Simulation summary

C2H4 on F- and NH-terminated β-Si3N4(0001) (6.0 and 6.0 per nm², respectively), coverage 0.67 per nm², intact; r2SCAN+rVV10; nearest nonbonded approach of adsorbate C to surface H: 2.54 Å; largest change in C–C bond distance upon adsorption: 0.002 Å; maximum adsorption-induced C–H bond length change: 0.001 Å
formation of W(NH2NH)(OH)Cl4 from WOCl4 and N2H4 via gas-phase addition; transition-state theory with Eckart tunneling on CCSD(T)//ωB97X-D3(BJ) (remark: not checked against measurements; may be far slower at low pressure; its basis overbinds saddles with such heavy atoms, so the barrier is probably too low); log10 of the bimolecular rate constant in cm³/(molecule·s) at 100 °C (high-pressure limit): -20.2; log10 of the bimolecular rate constant in cm³/(molecule·s) at 200 °C (high-pressure limit): -19.2; log10 of the bimolecular rate constant in cm³/(molecule·s) at 300 °C (high-pressure limit): -18.5; log10 of the bimolecular rate constant in cm³/(molecule·s) at 400 °C (high-pressure limit): -18.0
a Si dangling bond (backed by three O) near the interface of SiO2 on Si(001) (model 3), 3.6 Å into the amorphous SiO2 from interface 2; hybrid DFT (HSE06) (remark: one site in one model); total spin magnetisation in charge state +1: 0.00 μ_B; shortest interatomic distance from the Si atom to a bonded neighbour, O, charge state +1: 1.549 Å; net atomic charge on the Si atom from IAO population analysis, charge state +1: 1.93 e
clean Ru(0001), ordered monolayer of the thiol C11H22S (R-SH → RS* + ½ H2, R = undec-10-enyl), 4.54 molecules per nm², 2 per cell; rev-vdW-DF2 (remark: this kind of calculation missed its lab check; such changes were mostly too negative); work function change upon coating: -1.68 eV
pristine TiN(100), ordered monolayer of the thiol C12H26S (R-SH → RS* + ½ H2, R = dodecyl); BEEF-vdW on rev-vdW-DF2 geometries (remark: this kind of calculation missed its lab check); packing density with the lowest energy per molecule among 3.2, 3.74 and 4.48: 4.48 molecules/nm²
amorphous In2O3, reaction In-O + H2O → In-OH + H-O of one molecule with one In-O bond, at one 2.23 Å bond picked as typical, with the attacked In bonded to 6 O, and the leaving O to 4 In at angles of 101°, 103° and 114° to the bond, at the transition state; r2SCAN+rVV10 (remark: a learned potential made the glass; other bonds change too); distance between the attacked In and the leaving O: 2.71 Å; internuclear distance r between the attacked indium and the oxygen of the attacking molecule: 2.29 Å; r(O_mol···H_transferred): 1.42 Å; separation between the departing oxygen and the hydrogen being transferred: 1.00 Å
H interstitial near the o-Hf0.5Zr0.5O2(100)/a-SiO2 interface, 4.1 Å into the orthorhombic Hf0.5Zr0.5O2 from interface 2, bonded to 1 O at charge +1, bonded to 1 Hf + 2 Zr at charge -1; HISS (remark: one site in one model; its depth differs with its charge; the same calculation in HSE06 missed its lab check); trap level Et(+1/-1) referenced to EV of orthorhombic Hf0.5Zr0.5O2: 4.88 eV
the gas-phase dissociative ionization e⁻ + SnH2(PH3) → SnH(PH3)⁺ + H + 2 e⁻; ωB97M-V//ωB97X-D3(BJ) (remark: not checked against measurements); minimum energy thermochemically required for the reaction at 0 K: 9.07 eV
Pt(001)/P4mm-BaTiO3(001)/Pt(001) junction in short circuit, 9 cation planes thick, ending in BaO, fcc Pt strained to fit the film, abrupt single-domain model; r2SCAN+rVV10 (remark: not checked against measurements; the film is so thin that its interfaces distort its middle); fraction of the bulk out-of-plane polarization retained at the center of the film: 120 %
hafnium adatom on free-standing single-layer 1T-HfSe2; rev-vdW-DF2 (remark: depends on the cell's size; such values missed their lab check); charge-state transition level (-/2-) referenced to the VBM: 0.88 eV; charge-state transition level (-/2-) under the CBM: -0.32 eV; defect level ε(-1/-2) with respect to the vacuum level: -4.81 eV
amorphous oxide with a metal composition of In:Ga:Zn = 2:1:2, O atom (bonded to 1 In and 3 Zn; 3.51 Å from the defect) at interstitial H (charge +1; as a hydroxyl; nearest metals Zn at 2.5 Å, Zn at 2.5 Å, Zn at 2.5 Å, In at 2.6 Å and In at 2.7 Å); LAK on r2SCAN geometries (remark: such values missed their lab check; a learned potential made the glass; the structure isn't a minimum in HSE06; the sign means little, as η is near 1); ¹⁷O C_Q: 1.34 MHz
hydrogenated amorphous SiC with 42 atomic percent hydrogen (simulated as Si40C44H60), reaction Si-C + H2 → Si-H + H-C of one molecule with one Si-C bond, at one 1.88 Å bond picked as typical, with the attacked Si bonded to 1 H and 3 C, and the leaving C to 2 H and 2 Si at angles of 108°, 111° and 112° to the bond; r2SCAN on r2SCAN+rVV10 geometries (remark: barely checked against measurements; the glass is a bond-switching model; other bonds change too; probably about 0.2 eV too low, to judge by coupled cluster on molecules); TS energy (relative to the isolated molecule and bare glass): 2.87 eV; activation energy Ea from the lowest-energy pre-reaction state at the bond: 2.57 eV
a 5-atom In cluster on α-cristobalite SiO2(101) with 4.9 F per nm², lowest form found, unreacted with the surface; rev-vdW-DF2 (remark: the same calculation in r2SCAN+rVV10 missed its lab check; rests on an intact structure that is metastable against reacting with the surface); splitting energy into 3-atom + 2-atom adsorbed clusters: 2.19 eV
the reaction C2H5* → C2H4* + H* on Cu(111); harmonic transition-state theory on r2SCAN+rVV10//rev-vdW-DF2 (remark: the same calculation in rev-vdW-DF2 missed its lab check on barriers); log10 of the forward rate coefficient in s⁻¹ at 200 °C: 6.7; log10 of the forward rate coefficient in s⁻¹ at 300 °C: 7.8; log10 of the forward rate coefficient in s⁻¹ at 400 °C: 8.5; log10 of the reverse reaction rate per site in s⁻¹ at unit coverages and 300 °C: 7.2
aqueous cleavage of the Si-N bond of SiCl(OH)2-NHSiH3 (a cluster model of nitride with leftover Cl) by water, 3 further explicit waters, in pure water, associative path; PBE0-D3(BJ)/SMD//B3LYP-D4 (remark: this method missed its lab check); G_rel of the product complex (25 °C, reference: infinitely separated reactants): -24.1 kJ/mol
hydroxylated monoclinic HfO2(-111), with 2.3 terminal OH and 2.3 bridging OH per nm², surface Hf atom (bonded to 6 O, and to C of the adsorbate; 1.6 Å below the adsorbate-free surface's top heavy atom) beside intact adsorbed RuCp2, coverage 0.76 per nm²; PBEsol ΔSCF on r2SCAN+rVV10 geometries (remark: its lab check passed, but had no case like this; its calibration, in a metal, may not carry over; less sure, as electrons probably drifted into a level that the hole pulls down; less sure for a transition metal in a compound); Hf 4f7/2 binding energy (referenced to the vacuum level of the adsorbate-free surface, calibrated to one measured line): 21.17 eV